{"formula": "a single Cu adatom on one layer of pseudomorphic Cu on Ta(110)", "xc": "r²SCAN+rVV10", "remark": "this method missed its lab check on metal adatoms; probably depends on the cell's size; the added element's arrangement is assumed; one such structure, met by chance", "adsorption energy referenced to the free atom, for the incorporated or reconstructed state [eV]": -4.099}
{"formula": "Si(100)-(2×1), with one H on each dimer atom", "case": "reaction Si-H* + SiMe3(NHSiMe3) → Si-SiMe3* + SiMe3(NH2) (ligand exchange on a hydrogen-ended surface), 1.18 nm² cell", "xc": "RPBE//r²SCAN+rVV10", "remark": "not checked against measurements", "transition-state energy above the adsorbed reactants [eV]": 2.05, "TS energy relative to isolated reactants [eV]": 2.36, "reverse barrier height measured from the adsorbed product state [eV]": 1.46, "largest energy rise from any state to any later state along the reaction coordinate, including product desorption [eV]": 2.36}
{"formula": "the aqueous cleavage of the Al-N bond of Al(OH)2(H2O)-NHAl(OH)2(H2O) (a cluster model of AlN) by F⁻", "case": "3 further explicit waters, etchant at 1 mol/L, a path on which the metal first binds the new group", "xc": "LC-ωPBE-D3(BJ)/SMD//B3LYP-D4", "remark": "this method missed its lab check; includes the metal's uptake of water; the metal may hold too few waters; forms with a further bridge, which can be much lower, were left out", "free energy of the pre-reaction complex with respect to the isolated reactants at 25 °C [kJ/mol]": 3.6, "ΔG‡(TS1) relative to separated reactants (Al–F formation + 2 H transfers, 25 °C) [kJ/mol]": 35.3, "free energy at 25 °C of the intermediate with the bond unbroken and a new non-aqua ligand on the metal centre, relative to the isolated reactants [kJ/mol]": -25.6, "G(TS2) − G(separated reactants) for the Al–N bond-breaking step at 25 °C [kJ/mol]": 30.5, "relative Gibbs energy of the post-reaction complex (25 °C, separated reactants as zero) [kJ/mol]": -57.8}
{"formula": "amorphous Al2O3 with 7.2 OH per nm²", "case": "reaction CH3O3S* + H2 → MeSO3H + H* at a full inhibitor layer of methanesulfonic acid (bound by MeSO3H + OH* → CH3SO3* + H2O; 3.6 per nm²), 1.11 nm² cell", "xc": "r²SCAN+rVV10", "remark": "this method missed its lab check on layers' densities and losses; a lower path may exist; one patch of a glass that a learned potential made; the reference surface relaxed to a lower form; the slab has a lower form", "ΔE‡ (from the adsorbed state) [eV]": 2.12, "ETS relative to the separated reactants [eV]": 2.06}
{"formula": "HfO2(-111) (monoclinic, hydroxylated, 2.3 terminal OH nm⁻² + 2.3 bridging OH nm⁻²)", "case": "Al atom (bonded to 3 C, and to O of the surface) of intact adsorbed AlEt3, coverage 0.76 per nm²", "xc": "PBEsol ΔSCF on r²SCAN+rVV10 geometries", "remark": "not checked against measurements; a bond of the surface opens", "Al 2p3/2 core-level shift relative to Al bonded to 3 C in gas-phase AlEt3 [eV]": -1.64}
{"formula": "isolated S⁰–Rh⁰ atom pair", "case": "lowest electronic state found, relative to the separate atoms", "xc": "scalar-relativistic Hartree-Fock", "remark": "not checked against measurements", "energy relative to the separated atoms at R = 2 Å [eV]": -0.391}
{"formula": "orthorhombic Si2N2O", "sg": "#36", "case": "oxygen-vacancy pair (O_N–V_Si), charge 0, spin 1/2, about C1 symmetry, nucleus: N with 1 N at 1.39 Å and 2 Si at 1.85 to 1.93 Å, with the most spin", "xc": "HSE06 hybrid DFT", "PAW-sphere p spin population of the atom [electrons]": 0.369}
{"formula": "anion dissociation (CoOF2⁻ → CoF2 + O⁻, gas phase)", "xc": "ωB97M-V//ωB97X-D3(BJ)", "remark": "not checked against measurements; unsure, as CCSD(T) disagrees", "0 K dissociation energy [eV]": 4.38}
{"formula": "SiO2 on 4H-SiC(11-20)", "case": "Si atom (bonded to 4 C at 1.70 to 1.89 Å; bonded to the added C; 5.0 Å into the 4H-SiC from the interface) at interstitial C (charge -2; 6.5 Å into the 4H-SiC from the interface) in a stack", "xc": "HSE06 ΔSCF", "remark": "atoms' shifts narrowly missed their lab check; one small model of the interface; the frozen core made Si's shifts 12% too large in test molecules", "Si 2p XPS peak shift toward higher binding energy relative to the mean line inside defect-free 4H-SiC [eV]": -2.09}
{"formula": "aqueous conversion of [Ru(C6H5O7)(OH)(H2O)2]⁻ (octahedral, doublet, ligand bound by 1 alcohol O and 2 carboxyl O, protonated at carboxyl O) to [Ru(C6H5O7)(OH)(H2O)2]⁻ (octahedral, doublet, ligand bound by 1 alcohol OH and 2 carboxyl O, protonated at coordinated alcohol O)", "case": "ligand, in any protonation state: citrate", "xc": "PBE0-D3(BJ)/SMD//B3LYP-D4 with no outer waters", "remark": "not checked against measurements", "ΔG°(25 °C) [kJ/mol]": 11.3}
{"formula": "amorphous Ga-Zn oxide (Ga:Zn = 5:1)", "case": "O atom (neighbours Ga at 1.84 Å (which has 4 O), Ga at 1.85 Å (4 O), Ga at 1.93 Å (3 O); 3.67 Å from the defect) at an O vacancy (charge +1; the missing O was bonded to 3 Ga; nearest metals Ga at 1.8 Å, Ga at 2.1 Å, Ga at 2.6 Å, Ga at 3.1 Å and Ga at 3.1 Å)", "xc": "r2SCAN meta-GGA", "remark": "not checked against measurements; a learned potential made the glass; this form is never the stable one in HSE06", "¹⁷O isotropic hyperfine coupling constant [MHz]": -58.8, "principal ¹⁷O HFCC (smallest in magnitude) [MHz]": -50.8, "principal value of A(¹⁷O) with the second-largest magnitude [MHz]": -50.9, "principal ¹⁷O HFCC (largest in magnitude) [MHz]": -74.6}
{"formula": "gaseous NbF5", "case": "name: niobium pentafluoride", "xc": "ωB97M-V without VV10//ωB97X-D3(BJ)", "remark": "not checked against measurements", "mean static electronic polarisability [Å³]": 6.06}
{"formula": "zb-GaN:Mg,Si with Mg on 8.33% and Si on 8.33% of cation sites", "case": "stress-free, one quasi-random Ga40Mg4Si4N48 cell", "xc": "HSE06 on r²SCAN+rVV10 geometries", "remark": "not checked against measurements", "valence band offset relative to the wurtzite phase (anion-aligned) [eV]": 0.00, "CBM offset from the wurtzite phase with alignment at the anions [eV]": -0.13}
{"formula": "(0001)-oriented β-Si3N4 with surface concentrations of 6.0 × 10¹⁴ NH2/cm² and 6.0 × 10¹⁴ NH/cm²", "case": "N atom (in C4H12NSi; bonded to 2 C and Si; accepting an H bond from N) of the adsorbed product of the step N-H* + SiMe2(NMe2)2 → N-SiMe2(NMe2)* + HNMe2, coverage 0.67 per nm²", "xc": "HSE06 ΔSCF on r²SCAN+rVV10 geometries", "remark": "its lab check passed, but had no case like this; the product may have lower forms", "EB(N 1s) (adsorbate-free surface E_vac = 0, calibrated to one experimental line) [eV]": 402.72, "N 1s core-level shift with respect to the substrate line [eV]": 2.28}
{"formula": "gas-phase reaction GeCl4 + N2H4 → GeCl3NHNH2 + HCl", "xc": "CCSD(T)//ωB97X-D3(BJ)", "enthalpy of reaction at 298 K [kJ/mol]": 29.0}
{"formula": "the gas-phase reaction Zn(guan)2 → Zn(guan) + guan", "case": "guan: N,N'-diisopropyl-2-dimethylamidoguanidinato", "xc": "PBE0-D3(BJ)", "reactant Zn-N distance to the leaving group [angstrom]": 2.022, "Σ(Wiberg-Mayer bond orders) to the leaving ligand": 0.50, "sum of Bader atomic charges over the leaving ligand in the reactant [e]": -0.59, "electronic dissociation energy to unrelaxed fragments [kJ/mol]": 447}
{"formula": "InGaZnO4 (R3m) with [Ti_Ga] = 7.7×10²⁰ cm⁻³ (6.25% of all Ga sites)", "case": "crystal with Ga and Zn in separate layers, periodic array of neutral dopants, at the undoped r2SCAN lattice, no spin-orbit coupling", "xc": "TASK on r²SCAN geometries", "remark": "not checked against measurements; dopant states pin the Fermi level, so the carrier count is an estimate", "mean energy of the lowest Ti d level in the conduction band (above the valence band edge) [eV]": 3.60, "bottom of the lowest Ti d level in the conduction band (above the valence band edge) [eV]": 3.60, "top of the lowest Ti d level in the conduction band (above the valence band edge) [eV]": 3.60, "filling of the lowest Ti d level in the conduction band [%]": 0.0, "share on Ti of the lowest Ti d level in the conduction band [%]": 85}
{"formula": "an isolated pair of neutral Cu and Bi atoms", "case": "lowest electronic state found", "xc": "scalar-relativistic r²SCAN", "gap from the lowest to the next electron configuration found with the atoms 1.4 Å apart [eV]": 0.52, "gap from the lowest to the next electron configuration found with the atoms 1.5 Å apart [eV]": 0.97}
{"formula": "amorphous 2:1:1 indium-gallium-zinc oxide", "case": "O atom (bonded to 1 Ga and 2 Zn; 1.74 Å from the defect) at interstitial H (charge -1; as a hydroxyl; nearest metals Ga at 2.3 Å, Ga at 2.4 Å, Zn at 2.6 Å, Zn at 2.6 Å and Zn at 2.6 Å)", "xc": "r2SCAN meta-GGA", "remark": "such values missed their lab check; a learned potential made the glass; it may ionize in a larger cell; metals trap two of the electrons, and in HSE06 such forms are almost never as stable as charge +1", "nuclear quadrupole coupling constant C_Q of ¹⁷O [MHz]": -4.50, "EFG asymmetry parameter η": 0.73}
{"formula": "AlN", "sg": "#186", "case": "ordered alloy with Fe on 1 of 8 Al sites, wurtzite structure, neutral Al7FeN8 cell of symmetry P3m1, in tension along [0001], other stresses relaxed", "xc": "r2SCAN meta-GGA", "transverse strain along [2-1-10] at 15% tensile strain [%]": -1.6, "transverse strain along [2-1-10] at 17.5% tensile strain [%]": -1.5}
{"formula": "amorphous 5:1:6 indium-gallium-zinc oxide", "case": "O atom (bonded to 1 In, 1 Ga and 2 Zn; 2.82 Å from the defect) at interstitial H (charge -1; as H on metal; nearest metals Zn at 1.7 Å, In at 2.0 Å, In at 2.6 Å, Zn at 3.0 Å and Ga at 3.1 Å)", "xc": "r2SCAN meta-GGA", "remark": "not checked against measurements; a learned potential made the glass; usually not the lowest form at this charge; without the cell's charged background, about 0.2 eV higher per unit of positive charge; with the core hole its sign may differ", "O 1s binding energy shift without final-state effects, relative to the O average in the defect-free film [eV]": 0.58, "initial-state oxygen 1s core-electron binding energy minus that of the same atom without the defect [eV]": 0.44}
{"formula": "α-quartz SiO2(0001) with 9.7 geminal silanols per nm²", "case": "N atom (in C11H25HfN3; bonded to H, 2 C and Hf; donating an H bond to O; N-C 1.47 to 1.48 Å, N-Hf 2.39 Å) of reacted HfCp(NMe2)3 (turned into C11H25HfN3 (with H2 from the slab, on O)), coverage 0.70 per nm²", "xc": "r²SCAN on r²SCAN+rVV10 geometries", "remark": "other products may be lower", "ground-state q_Bader(N) [e]": -1.21, "QTAIM charge of N in the presence of the core hole, including the hole's charge [e]": -1.20, "adsorbate Bader electron gain in the core-hole state (overstates charge transfer)": 0.09}
{"formula": "unsupported (011) nanosheet comprising 8 cationic layers of orthorhombic Pca21-ZrO2", "case": "polar axis c, with 1 × (3 O replaced by 2 N) on each face per 38 Å² cell", "xc": "r²SCAN+rVV10", "remark": "not checked against measurements; includes the effect of the field from its faces' net charge; it may have no barrier to the lower form; only metastable", "area-normalized excess energy ΔE/2A (average of both faces, relative to the crystal and free NH3 and H2O at 0 K) [J m-2]": 3.777, "formation energy relative to bulk monoclinic P21/c and gas-phase NH3 and H2O at 0 K [meV per cation]": 1149.7, "energy relative to the most stable structure found for this film [meV per cation]": 11}
{"formula": "gas-phase dissociation GaMe(NHMe) → Ga(NHMe) + CH3", "xc": "CCSD(T)//ωB97X-D3(BJ)", "remark": "not checked against measurements", "ΔE_diss(0 K) [eV]": 1.11}
{"formula": "HfSiO4", "sg": "I41/amd", "case": "vacancy of Si, net spin 4 μB at charge +2 and 3 μB at charge +1, in a metastable form at charge +1", "xc": "r2SCAN meta-GGA", "remark": "the same atoms are lower as another defect; this method missed its lab check", "ε(+/2+) − Ev [eV]": 0.16, "Ec − ε(+/2+) [eV]": 5.84}
{"formula": "bcc Mo(110) / one sheet of graphene / CsCl-type NiAl(110) junction", "case": "listed from the bottom up, matched at 19:26:12 surface cells, strained by up to 2.5%, each crystal's close-packed rows turned from the last one's by 5° then 8°, taking the sheet's zigzag rows", "xc": "rev-vdW-DF2", "remark": "the same calculation in r2SCAN missed its lab check; an idealized interface", "work of adhesion (between the lower Mo and the graphene) [J/m²]": 1.16, "work of adhesion (between the graphene and the upper NiAl) [J/m²]": 0.46}
{"formula": "Si(SiH3)(SnH3)(OH)-SiH3 + H2O2 reaction in water (Si-Si bond oxidation, SiGeSn cluster model)", "case": "3 further explicit waters, etchant at 1 mol/L, one-step oxidation", "xc": "ωB97M-V/SMD//B3LYP-D4", "remark": "this method missed its lab check", "free energy of the pre-reaction complex with respect to the isolated reactants at 25 °C [kJ/mol]": 22.2, "relative Gibbs energy of the post-reaction complex (25 °C, separated reactants as zero) [kJ/mol]": -498.3}
{"formula": "O-covered Al(111) at a coverage of 21.8 O atoms/nm², starting from the clean surface", "case": "0.83 nm² cell", "xc": "RPBE//r²SCAN+rVV10", "remark": "a rebuilt layer, which a real surface needn't reach; r2SCAN+rVV10 missed its lab check on level shifts", "work function [eV]": 4.34, "shift in work function (ΔΦ) caused by the surface modification [eV]": 0.32}
{"formula": "gas-phase dissociative electron attachment e⁻ + ReO3Me → ReO3⁻ + CH3", "xc": "B2GP-PLYP-D3(BJ)//ωB97X-D3(BJ)", "remark": "not checked against measurements", "thermochemical threshold Eth(0 K) [eV]": 0.16}
{"formula": "the first transition state in the aqueous oxidation of the Ga-As bond of Ga(OH)2(H2O)-AsH2 (a cluster model of GaAs) by H2O2", "case": "2 further explicit waters, etchant at 1 mol/L, multistep oxidation; at this point: As-O forms, O-O breaks and 2 H transfers", "xc": "B3LYP-D4/C-PCM", "interatomic distance r(Ga-As) for the bond to the departing group [angstrom]": 2.422, "abs(ν_imag) [1/cm]": 556}
{"formula": "gaseous NbBr2", "case": "name: niobium dibromide", "xc": "ωB97X-D3(BJ)", "harmonic vibrational frequency of mode 1 of 3 (ascending order) [1/cm]": 21, "harmonic vibrational frequency of mode 2 of 3 (ascending order) [1/cm]": 230, "harmonic vibrational frequency of mode 3 of 3 (ascending order) [1/cm]": 336}
{"formula": "amorphous Ga2O3", "case": "Ga atom (neighbours O at 1.90, 1.90, 1.92 and 1.98 Å; H at 1.67 Å; nearest metal Ga at 2.74 Å; 1.67 Å from the defect) at an O vacancy holding two H (charge 0; as two H on metals; the missing O was bonded to 4 Ga; nearest metals Ga at 1.8 Å, Ga at 2.1 Å, Ga at 2.2 Å, Ga at 2.3 Å and Ga at 3.2 Å)", "xc": "r²SCAN ΔSCF", "remark": "not checked against measurements; a learned potential made the glass", "Ga 2p core-level shift (CLS) from the mean Ga binding energy in the pristine film [eV]": -0.17}